| compound | space group | system | expt. | method | result |
|---|---|---|---|---|---|
| In₂Ga₃P₄As | R3m, #160 | - | - | DFT-LDA | formation energy from the elements -0.28 eV per atom |
| half-Heusler MgPtSb | - | - | - | DFT-LDA | atomic volume 20.1 A^3/atom |
| SrPbHf₂O₆ | Imm2, #44 | +1% uniaxial strain along [001] | - | GGA-PBEsol | frequency of the lowest Γ-point optical mode (negative values denote imaginary frequencies) 40.63 1/cm; ⟨ε∞⟩ 5.418; directionally averaged long-wavelength refractive index 2.328 |
| Sn₃Se₂I₂ | C2/m, #12 | - | - | r2SCAN+rVV10 | formation energy from the elements -0.57 eV per atom |
| W2Nb | Cmmm | - | - | r2SCAN+D3(BJ) | near-Fermi-level density of states (DOS, window half-width ≈ 0.2 eV) 0.413 states/eV per atom |
| SnHfO₃ | R-3c, #167 | - | - | r²SCAN | calculated density 8.400 g/cm3; mean NN distance 2.163 Å; unit-cell parameter a 5.788 Å; length of lattice vector c 14.11 Å; minimum distance from Sn to any other atom 2.461 Å |
| AlVO₄ | Cmcm, #63 | - | - | r²SCAN | harmonic mean of the directional hole effective masses 1.935 m0; G_VRH 75.25 GPa; polycrystalline Young's modulus (Hill) 187.1 GPa; polycrystalline Poisson's ratio ν (Hill average) 0.243; longitudinal sound velocity vl (polycrystalline) 7.794 km/s |
| ZrGe | Cmcm, #63 | +3% biaxial strain in the (001) plane, other dimensions held | unstrained ZrGe (Pnma): band gap 0 eV (metallic, no gap) | HSE12 | computed band gap 0.00 eV |